Computed values

compound, space group, case, theory, result
D0c AlPt₃, -, "Ga-on-Al substitution, 1/8 substitution", HSE03, density of states within about 0.4 eV of the Fermi level 0.423 states/eV per atom
RhCo, I41/amd, -, DFT-PBEsol, volume 12 Å³ per atom
(100)-oriented Cs₂F₅MoO surface, I4mm, film thickness 12.9 Å, DFT (LDA), largest spin moment on one atom 0.792 μB
Ba₂HfO₆Y, Fm3̄m, "neutral Y-on-Ba antisite defect, 40-atom cell, chemical potentials of the pure elements", SevenNet-0 (machine-learned potential), defect formation energy -1.1 eV